compound	observed	theory	D$_{calc}$ [g/cc]	DOS at E$_F$ [per eV per atom]
C54 NbSi$_2$	NbSi2 (hexagonal, P6222): density 5.7 g/cm³ (298 K)	DFT (PBEsol)	5.72	0.33